Simulation summary

NaAg2AlCl6 (R3), +1.6% biaxial strain in the (10-10) plane
functional: r2SCAN
mean electron effective mass: 0.37 electron masses

AlGaS2Se (Cmc21)
functional: PBEsol+D3(BJ)
mean electron effective mass: 0.41 electron masses

C2H8FN4O4P (Cc), -0.5% uniaxial strain along [001]
functional: rVV10
remark: doubtful
mean electron effective mass: 3.37 electron masses

C5H8Te3 (C2/c), at 2 GPa
functional: r2SCAN+D3(BJ)
mean electron effective mass: 0.65 electron masses

ScGa3C3 (P63/mmc)
functional: r2SCAN
mean electron effective mass: 0.49 electron masses

C10H4I2N4S4 (P21/c)
functional: r2SCAN+D3(BJ)
remark: doubtful: it relaxed to a cell whose proportions differ from the given one's by over 8%
mean electron effective mass: 1.36 electron masses

CsBrCl2 (P63/mmc), +3% biaxial strain in the (0001) plane, other dimensions held
functional: GLLB-SC
mean electron effective mass: 2.22 electron masses

MgTiIrAl (F-43m)
functional: r2SCAN
mean electron effective mass: 0.86 electron masses